We ran r²SCAN on the (001) surface of Sc3MgRu2 (P4/mmm) (ending in Sc over Ru) and found that its E_vac − EF is 2.97 eV. When the (101) surface of Ta2Ru (I4/mmm) (ending in Ta over Ru) is calculated with r²SCAN, the surface relaxation Δz of the outer Ta atoms (relative to the slab center, outward positive) is -0.14 angstrom. When interstitial Pd in Pd(IO3)2 (Pbca) is calculated with r²SCAN+rVV10 with HSE06 band edges, the zero-phonon line energy E_ZPL for capture of a hole by the defect with charge 0 is 1.61 eV, the Franck–Condon shift for hole capture at charge 0 is 0.71 eV, the average phonon energy for hole capture in charge state 0 is 29 meV, the lower bound on the electron–phonon coupling strength (Huang–Rhys S) for hole capture at defect charge 0 is 24.3, the classical barrier height Eb for nonradiative h⁺ capture at q = 0 is 0.29 eV and the PL band maximum ħω_max for radiative capture of a VBM hole in charge state 0 is 0.90 eV. When the point defect v_O in TlLi5O4 (P42/nmc, #137) (8g site at (0.25, 0.64, 0.02)) is calculated with DD-RSH-CAM (remark: further charges may be stable), the (2+/+) charge transition level above the VBM is 2.48 eV, the (2+/+) charge transition level below the CBM is 2.40 eV, the (+/0) charge transition level above the VBM is 2.74 eV and the (+/0) charge transition level below the CBM is 2.14 eV. We ran HSE on the C_O–Zr_Hf pair in monoclinic hafnium oxide (remark: C_O–Zr_Hf(+6) has rearranged away from the named sites; C_O–Zr_Hf(+6) may not be converged; the host may rearrange around C_O(+6); C_O(+6) may not be converged) and found that its Eb ((C_O-Zr_Hf)⁶⁺ formed from C_O⁶⁺ + Zr_Hf⁰, > 0 is attractive) is -0.01 eV. We ran r²SCAN on Sc5Cu5O13(100) (P1, #1) (Cu-terminated, with O beneath and, on the other side, O-terminated, with Sc beneath) and found that its mean specific surface energy is 1.28 J/m2 and its mean direction-averaged surface stress (tensile positive) is 0.1 N/m. When the point defect Si_As in SrZn2As2O8 (P21/c, #14) (Wyckoff site 4e at 0.06, 0.08, 0.75, growth conditions giving the lowest defect formation energy) is calculated with r²SCAN with HSE06 band edges (remark: further charges may be stable), the formation energy ΔEf with the Fermi level at the center of the bandgap is 1.05 eV. When RhSb2 (P21/c) is calculated with r²SCAN with HSE06 band edges (remark: only lower bounds), the p-type limit of EF − EV is -0.78 eV and the n-type doping limit below the CBM is -1.24 eV. We ran r²SCAN with HSE06 band edges on the point defect Si_Sb in SnBiSbO6 (P-31c, #163) (remark: further charges may be stable) and found that its zero-phonon line (ZPL) for electron capture at q = 0 is 2.85 eV, its dFC (electron capture, initial charge state 0) is 1.31 eV, its average phonon energy for electron capture in charge state 0 is 59 meV, its lower bound on the Huang–Rhys factor S for electron capture in charge state 0 is 22.3, its configuration-coordinate crossing-point barrier for electron capture by the 0 charge state is 0.45 eV and its emission peak energy for radiative electron capture in charge state 0 is 1.53 eV. When KSnBr2F (P21/m) is calculated with r²SCAN+rVV10, the theoretical Eg (monolayer) is 3.61 eV, the theoretical smallest direct gap of the isolated layer is 3.65 eV and the theoretical monolayer band gap with spin-orbit coupling is 3.53 eV. When the point defect H_i in Te2SO7 (Pmn21, #31) is calculated with r²SCAN+rVV10 with HSE06 band edges (remark: The perfect crystal gains by a distortion that a defect or a carrier set off in another calculation, so it is probably unstable at 0 K, and these numbers are for the undistorted form), the (+/-) charge transition level above the VBM is 2.99 eV and the (+/-) charge transition level below the CBM is 1.46 eV. When the point defect N_O in M-yttrium tantalate (C2/c, #15) (Wyckoff position 8f (0.24, 0.47, 0.21), at the chemical potential limit most favorable to the defect) is calculated with r²SCAN with HSE06 band edges, the formation energy ΔEf with the Fermi level at the center of the bandgap is 1.40 eV. When the point defect Mg_La in RbLaW2O8 (rubidium lanthanum tungstate) (C2/m, #12) is calculated with DD-RSH-CAM, the (3+/2+) charge transition level above the VBM is 0.70 eV and the (3+/2+) charge transition level below the CBM is 6.00 eV. When Ir3RuO8(101) (Immm, #71) (terminated by a half-occupied layer of Ru, with O beneath) is calculated with r²SCAN, the direction-averaged surface stress (tensile positive) is 0.0 N/m. We ran r²SCAN on GaV8C4(114) (C2/m, #12) (GaV8C4-terminated, with GaV8C4 beneath) and found that its direction-averaged surface stress (tensile positive) is 0.9 N/m. We ran r²SCAN+rVV10 on a self-trapped hole in Ge3SeS2 (P21/m) (remark: no self-trapped carrier was found) and found that its trapping energy is 0.00 eV. When Cu2Sr3O5(001) (Immm, #71) (O-terminated, with Sr beneath, from the bulk band edges) is calculated with HSE, the EA is 1.13 eV. When the (131) surface of MgZr3PdPt2In2 (Amm2) (ending in 2 Pt over 2 Zr) is calculated with r²SCAN, the E_vac − EF is 4.08 eV. When the point defect v_Se in C15H15NSe2 (P-1, #2) (2i, frac. coords. 0.29 0.69 0.33, atomic μ fixed by the host's decomposition phases) is calculated with r²SCAN+rVV10 with HSE06 band edges, the formation energy in the 0 charge state with the Fermi level at the valence band maximum is 0.12 eV, the formation energy in the -1 charge state with the Fermi level at the valence band maximum is 4.42 eV and the formation energy in the -2 charge state with the Fermi level at the valence band maximum is 8.16 eV. We ran r²SCAN+rVV10 with HSE06 band edges on the point defect Cl_Se in InSbSe (Cm, #8) (on the 2a site, fractional coordinates 0.89, 0, 0.22) and found that its zero-phonon line energy E_ZPL for capture of a hole by the defect with charge -1 is 1.05 eV, its Franck–Condon shift for hole capture at charge -1 is 0.52 eV, its average phonon energy for hole capture in charge state -1 is 11 meV, its lower bound on the electron–phonon coupling strength (Huang–Rhys S) for hole capture at defect charge -1 is 48.3, its classical barrier height Eb for nonradiative h⁺ capture at q = -1 is 0.13 eV and its PL band maximum ħω_max for radiative capture of a VBM hole in charge state -1 is 0.52 eV. When a random alloy of Sr2Co0.75Ca0.25WO6 (P-1, #2) is calculated with r²SCAN+U, the average cobalt–oxygen nearest-neighbour (NN) separation is 2.11 angstrom and the average calcium–oxygen nearest-neighbour (NN) separation is 2.24 angstrom. We ran r²SCAN+rVV10 with HSE06 band edges on the point defect F_O in CdMoTeO6 (cadmium telluromolybdate) (P-421m, #113) (4e site (0.18, 0.68, 0.43)) (remark: further charges may be stable) and found that its (+/0) charge transition level above the VBM is 2.96 eV and its (+/0) charge transition level below the CBM is 1.36 eV. We ran r²SCAN on the (100) surface of SrCaZnIn (F-43m) (ending in half a plane of SrCa over ZnIn) and found that its E_surf is 0.90 J/m2. When the In_Ga–Si_Ga pair in GaAs (gallium arsenide) is calculated with HSE, the Eb ((In_Ga-Si_Ga)⁺ formed from In_Ga⁰ + Si_Ga⁺, > 0 is attractive) is 0.02 eV. We ran r²SCAN with HSE06 band edges on interstitial Li in Rh2O3 (Pbcn) (in the growth that favours it most) and found that its formation energy ΔEf with the Fermi level at the center of the bandgap is 2.77 eV. We ran r²SCAN with HSE06 band edges on the point defect Mg_Al in pyrope (Al2Mg3Si3O12) (under the most favorable growth conditions for the defect) (remark: further charges may be stable) and found that its formation energy ΔEf with the Fermi level at the center of the bandgap is 0.12 eV. When a random alloy of YBiIr2O7 (Fd-3m) is calculated with r²SCAN, the average sphere-integrated spin moment magnitude per Ir atom is 0.07 μB. When the (100) surface of rock-salt BaSe (Fm-3m) (ending in BaSe over BaSe, from the bulk band edges) is calculated with r²SCAN+rVV10, the ionization energy is 4.62 eV. Experiment gives BaSe (cubic, Fm-3m) an ionisation energy of 4.7 eV (298 K, photoelectric threshold). When GaNi2Tm6(011) (Immm, #71) (terminated by a half-occupied layer of Ga, with Tm beneath) is calculated with r²SCAN, the E_vac − EF is 3.29 eV. We ran r²SCAN on ThCr2Si2-type Zn2BaP2(103) (Zn-terminated, with P beneath) and found that its E_surf is 0.53 J/m2. We ran HSE on F on O's site next to a vacancy of Ti in anatase TiO2 (I41/amd) (remark: the host may rearrange around F_O–v_Ti(+2); shallow levels aren't counted) and found that its max. stable charge state is 2 e. When the (110) surface of CaZrGeO5 (P-1) (ending in 2 O over O) is calculated with r²SCAN, the E_surf is 0.88 J/m2.